- wurtzite AlN, aluminum-site cerium, neutral spin-1/2 defects at 1×10²⁰ cm⁻³, direction-averaged: HSE06 (partly with r²SCAN force constants) + T-matrix and Boltzmann transport (remark: the same calculation in r2SCAN missed its lab check; leaves out scattering by the defect's spin or reorientation) lattice thermal conductivity κ_L at 300 K for a boundary mean free path of 20 nm 27.9 W/mK, lattice thermal conductivity κ_L at 300 K for a boundary mean free path of 100 nm 54.7 W/mK, lattice thermal conductivity κ_L at 300 K for a boundary mean free path of 1000 nm 77.9 W/mK